Ba2Te3Se3 in Cm / HSE06 / calculated lowest direct bandgap: 1.73 eV / calculated Eg^SOC: 1.66 eV
Ti3B4 in #71 / r²SCAN / mass density: 4.58 g/cm^3 / decomposition energy ΔEd (compound minus competing phases): -3 meV atom⁻¹ / cohesion energy: 6.54 eV per atom / DOS at the Fermi level: 0.30 per eV per atom [experimental value: density 4.56 g/cm³ (orthorhombic, theoretical (X-ray) density)]
Ta2Co3Al in P63/mmc, (0001) surface / r²SCAN / surface energy per unit area: 2.5 J m⁻²
Li3Sb(OH)6Cl2 (0001) surface in #166 / r2SCAN+rVV10 / surface energy per unit area: 0.4 J m⁻²
CsY16Ni14Bi14Te4 in #6 / r2SCAN+rVV10 / E_form: -0.9 eV per atom
Ag2Mg3Te4 in P-43m / r2SCAN+rVV10 / mass density: 4.81 g/cm^3 / decomposition energy ΔEd (compound minus competing phases): 55 meV atom⁻¹ / cohesion energy: 3.07 eV per atom
HfTi2Al (041) surface in #63 / r²SCAN / surface energy per unit area: 2.0 J m⁻²
BaSrAl2Ge2N6 in #7 / HSE06 / E_form: -0.9 eV per atom
kappa-aluminum oxide / HSE06 (on a learned potential's structures, which DFT didn't relax again where its forces were small, with any size correction from that potential's own relaxations, and in HSE06's lattice) (remark: here with no correction for the supercell's size) / HSE06 diffusion barrier for interstitial copper along the most favourable path: 1.26 eV
Li3SiS (10-14) surface in #166 / r²SCAN / surface energy per unit area: 0.5 J m⁻²
ThNiGe in #194, partner: Si(111) / PBEsol / PBEsol work of adhesion Wad of the interface with Si(111): 2.35 J m⁻² / ratio of work of adhesion to work of cohesion for the interface with Si(111) (DFT-PBEsol): 0.87 / PBEsol interfacial energy with Si(111): 0.67 J m⁻²
Zr5Cd4PbB8 in #156 / r²SCAN / net magnetic moment μ: 0.0 μB per atom